Within r2SCAN+rVV10 on rescaled r2SCAN geometries, B migration by the interstitial mechanism in Rh [Fm-3m] (remark: the same calculation in r2SCAN missed its lab check on diffusivities) is found to have a classical energy barrier to three-dimensional migration (no ZPE) of 2.24 eV and a migration energy E_m for three-dimensional diffusion including r2SCAN ZPE of 2.21 eV. Within B2GP-PLYP-D3(BJ)//ωB97X-D3(BJ), gaseous VOF (name: fluorooxovanadium) (remark: not checked against measurements; spin-contaminated) is found to have an ionization energy without geometry relaxation of 9.64 eV. Within r2SCAN, a Zn atom (bonded to 4 O; 2.83 Å from the defect) at interstitial H (charge -1; as H on metal; nearest metals Zn at 1.6 Å, In at 2.1 Å, Ga at 2.7 Å, Zn at 2.8 Å and In at 3.2 Å) in amorphous In-Ga-Zn-O (In:Ga:Zn = 2:1:1) (remark: not checked against measurements; a learned potential made the glass; usually not the lowest form at this charge; without the cell's charged background, about 0.2 eV higher per unit of positive charge; with the core hole its sign may differ) is found to have an initial-state chemical shift of the Zn 1s binding energy from its mean in the defect-free film of -0.17 eV and an initial-state Zn 1s core-level binding energy shift relative to the same atom in the defect-free structure of -0.15 eV. Within r2SCAN on r2SCAN+rVV10 geometries, a free-standing (001) slab of polar orthorhombic (Pca21) ZrO₂ with 12 cation layers (polar axis c, 1×2 cell, with 1 × (O²⁻ added on the positive face and O²⁻ taken off on the negative face) per 53 Å² cell) (remark: not checked against measurements; rough, as the bare film leaves this phase) is found to have a total-energy difference from the pristine slab per charge pair introduced at the surfaces (negative = stabilizing) of 0.971 eV. Br in place of one Ni atom 4.4 Å below the Ni-terminated δ-Ni2Si(100) surface (axes b < a < c) was studied in r2SCAN+rVV10 on rescaled rev-vdW-DF2 geometries (remark: the same calculation in rev-vdW-DF2 missed its lab check on pure metals; the clean slab may be magnetic; metastable, as a structure with a displaced host atom lies over 1 eV lower), where its E_sub (Br from HBr(g) − ½ H₂(g), Ni to FM bulk Ni) equals 5.98 eV. Al(CH₃)₃(ads) → Al(CH₃)₂(ads) + CH₃(ads) on RuAl(100) (Al termination, Ru precoverage 22.3 nm⁻²) (1.07 nm² cell) was studied in harmonic transition-state theory on RPBE//rev-vdW-DF2 (remark: the program warned about an electronic state; an adsorbed state may be short-lived; it may split as it lands; the layer is metastable; no saddle was found on the path; may be too fast, as any rise to the separated fragments isn't counted), where its log10 k_fwd (s⁻¹) at 200 °C equals 13.0, its log10 k_fwd (s⁻¹) at 300 °C equals 13.1 and its log10 k_fwd (s⁻¹) at 400 °C equals 13.1. Within PBE0-D3(BJ) on r2SCAN+rVV10 geometries, one triplet O2 molecule in amorphous Al2SiO5 (at one cell's bottleneck, in a ring of 3 Al, 3 Si and 6 O atoms, centred 1.58 Å from the nearest atom of the undisturbed glass, closest contact O to O 2.38 Å) (remark: not checked against measurements; a learned potential made the glass; bonds of the glass change; the search can miss sites where the gas takes an electron or reacts) is found to have an E_a for permeation (highest transition state on the easiest route through the glass vs. the free gas) of 1.98 eV and an overall diffusion barrier along the optimal minimum-energy path (MEP) through the glass, referenced to the lowest-energy site of 2.15 eV. Within optB88-vdW//rev-vdW-DF2, Ni(iPr-amd)2 adsorbed on Al/Ni-terminated NiAl(110) precovered with 12.2 Al per nm² (1.64 nm² cell, iPr-amd: N,N'-diisopropylacetamidinate) (remark: the same calculation in rev-vdW-DF2 missed its lab check on clean surfaces) is found to have an adsorption energy E_ads (negative = bound) of -2.15 eV. Within r2SCAN molecular dynamics, one impact of a neutral 14 eV Ar atom on graphite(0001) slab (incident at 45° from the normal, on a line that passes 2.00 Å from C at the top and 1.01 Å from C at the top, slab at 0 K) (remark: not checked against measurements; one trajectory, not a mean) is found to have a KE of reflected Ar of 6.29 eV, an E_f/E_i of the scattered Ar of 44.9 %, a polar emission angle of reflected argon, measured from the target normal of 58 ° and a scattering angle of reflected Ar relative to the incident direction of 77 °. Within transition-state theory on HSE06-D3(BJ)//r2SCAN+rVV10, the reaction O-H* + MoO2Cl2 → O-MoO2Cl* + HCl at a full inhibitor layer of bis(dimethylamino)dimethylsilane (bound by SiMe2(NMe2)2 + H* → SiC4H12N* + C2H7N; 2.0 per nm²), less one molecule per cell, on beta-Si₃N₄ (0001) with 6.0 OH and 6.0 NH groups per nm² (1.50 nm² cell, gas at 10 Pa) (remark: not checked against measurements; the slab has a lower form; with estimated vibrations) is found to have an activation energy for reaction out of the adsorbed state from the Arrhenius equation at 400 °C of 1.03 eV, a log10(k/s⁻¹) from the adsorbed state at 400 °C of 5.5, a log10(k_−1/s⁻¹) for the reverse step at 400 °C of 7.1, a k_B T² d ln k_des/dT for the gaseous product at 400 °C of 0.50 eV, a log10 of the rate coefficient for desorption of the gaseous product in s⁻¹ at 400 °C of 11.1 and a log10 of the reaction probability per surface collision at 400 °C of -3.8. the reaction Ta(CH₃)Br₄* + H* → TaBr₄* + CH₄* on Al-terminated Al₃Ta(110) was studied in optB88-vdW//rev-vdW-DF2 (remark: the same calculation in rev-vdW-DF2 missed its lab check; a lower minimum lies just before the saddle), where its activation energy relative to the separately adsorbed reactants equals 0.51 eV. Irᵢ in α-quartz SiO₂ (net spin 2 μB at charge +1 and 1 μB at charge 0, in a metastable form at charge +1) was studied in HISS (remark: such values missed their lab check), where its vertical luminescence energy for conduction-band electron capture, initial defect charge +1 equals 1.99 eV, its Franck-Condon photoionization energy for electron release from charge 0 equals 5.99 eV, its vertical emission energy for radiative hole capture at charge state 0 equals 2.98 eV and its vertical photoionization energy for hole emission from charge state +1 equals 6.99 eV.